Computed values

the aqueous cleavage of the Mo-O bond of MoO2(OH)-OMoO2OH (a cluster model of MoO3) by HF (no further explicit waters, etchant at 1 mol/L, a path on which the metal first binds the new group) was studied in ωB97M-V/C-PCM//B3LYP-D4 (remark: this method missed its lab check; the metal has fewer neighbors than in many solids, so may react far more easily than its film; the metal may hold too few waters; ωB97M-V's barriers on metals are below measured ones; forms with a further bridge, which can be much lower, were left out), where its Gibbs free energy of activation ΔG‡ at 25 °C for the greatest climb from the reactants or any previously reached minimum equals 48.3 kJ mol⁻¹ and its lg(k/s⁻¹) per bond from Eyring theory at 25 °C and c(etchant) = 1 mol/L equals 4.3.